Ga4NAs2P in P3m1 was studied in revTPSS (remark: doubtful: it includes the strain energy of another functional's geometry), where its formation energy equals -0.1 eV/atom.
Within SevenNet-l3i5 (machine-learned potential), B27 TiSi ((001)-plane biaxial strain: +1%, cell clamped out of plane) is found to have a lowest optical phonon at the zone centre (negative if imaginary) of 156.2 cm⁻¹.
Within DFT-PBEsol, SeO3 in P6322 (remark: without LO-TO splitting) is found to have a highest zone-center phonon frequency of 588 cm-1.
Within GW (G0W0@HSE06), ordered Ga0.5Al0.5N in P2/m is found to have a calculated smallest direct gap of 4.280 eV.
Within vdW-DF-C09, LiLa2AuO2Se2 in P-4m2 ((001)-plane biaxial strain: +1.6%) is found to have a volume of 19 Å³/atom.
Within DFT-PBEsol, B5N2As3 in R3m (at 3 GPa) (remark: without LO-TO splitting) is found to have a highest zone-center phonon frequency of 1099 cm-1.
Zn2TiSe2S2 in Fmm2 was studied in HISS, where its mean electron effective mass equals 0.60 m_e.
Within DFT (LDA), ZrAu2 in I4/mmm is found to have a bulk modulus of 182 GPa.
Within DFT-PBEsol, Cs3SbS3 in R3m is found to have an elastic Debye temperature of 106.3 K.
Y3ScC2S2 in P3m1 was studied in optB88-vdW, where its density of states within about 0.2 eV of the Fermi level equals 0.036 states/eV per atom.
Within DFT (r2SCAN), Ti2Nb2C3 in I4/mmm (constrained to the Ti2W2C3 lattice) is found to have a mean distance to the nearest neighbour of 2.111 Å and a mean distance from the Nb site to its 5 nearest neighbours of 2.134 Å.
Ga5Al2P3Sb4 in R3m (at 6 GPa) was studied in DFT-PBEsol (remark: without LO-TO splitting), where its highest zone-center phonon frequency equals 471 cm-1.
Within GFN1-xTB (tight binding), ordered Ga0.75Al0.25N in P-43m (uniaxial [001] strain of +1.6%) is found to have a volume of 13 Å³/atom.
Within SCAN, Rh2ZnSi in P4/mmm is found to have a density of states within about 0.2 eV of the Fermi level of 0.318 states/eV per atom and a mean Fermi velocity of 5.870 10⁵ m/s.
Within DFT-PBEsol, ScSbO4 in Cmmm is found to have a static dielectric constant of 15.
CaPdNiP2 in I-4m2 was studied in DFT (LDA), where its density of states within about 0.2 eV of the Fermi level equals 0.401 states/eV per atom.
ordered BeHgS0.5Te1.5 in Pmm2 was studied in PET-OMAD-S+D3(BJ) (machine-learned potential) (remark: without LO-TO splitting), where its highest zone-center phonon frequency equals 508 cm-1.
Cu2AlBS4 in I-4 ((001)-plane biaxial strain: -0.8%) was studied in SevenNet-0 (machine-learned potential), where its volume equals 16 Å³/atom.
Within mBEEF, YScGe2O7 in C2 (-2.4% biaxial strain in the (001) plane) is found to have a calculated band gap of 5.1 eV.
Ru5Al2 in R-3m was studied in PBEsol+SOC, where its calculated band gap equals 0.0 eV.
Ba3Sb2O8 in R-3m (+1.2% biaxial strain in the (0001) plane) was studied in PET-OMat-S (machine-learned potential), where its energy relative to the unstrained cell equals 1.457 meV/atom and its mean in-plane stress, positive in tension equals 1.038 GPa.
Within DFT-PBEsol, HfAg in Pmma is found to have a phonon-limited resistivity at 300 K of 28 μΩ cm.
Within r2SCAN+D3(BJ), Cd5HgS6 in P1 is found to have a highest zone-centre vibration of the computed cell of 314.4 cm⁻¹.
Ta3Ru in Fm-3m was studied in RPA@r2SCAN, where its formation energy equals -0.2 eV/atom.
Pd9Mg2Cd in P-3m1 was studied in DFT-PBEsol, where its density of states within about 0.4 eV of the Fermi level equals 0.842 states/eV per atom, its shear modulus (Hill average) equals 46.40 GPa, its Young's modulus (Hill average) equals 126.7 GPa, its elastic constant C11 equals 236.2 GPa, its elastic constant C12 equals 125.1 GPa and its elastic constant C13 equals 110.7 GPa.
SrBeAsH in P3m1 was studied in evGW0@PBEsol, where its calculated band gap equals 2.4 eV.
Within PET-MAD-S 1.6 (machine-learned potential), TiIrZnAl in F-43m (remark: without LO-TO splitting) is found to have a highest zone-center phonon frequency of 297 cm-1.
Within GW (G0W0@r2SCAN), CoAsO4 in C2/m (under an applied pressure of 2 GPa) is found to have a calculated smallest direct gap of 3.197 eV.
Within PBEsol+D3(BJ), BaCaOS in P63mc is found to have a mean electron effective mass of 0.35 m_e.
Within r2SCAN+D3(BJ)-ATM, Sr2ZnO2Cl2 in C2/m is found to have a volume of 20 Å³/atom.
Within DFT (r2SCAN), ordered In0.5Al0.5P0.5As0.5 in P3m1 is found to have a volume of 24 Å³/atom.
Within r2SCAN+D3(BJ)-ATM, Al3NbO7 in Cmcm is found to have a formation energy of -2.8 eV/atom.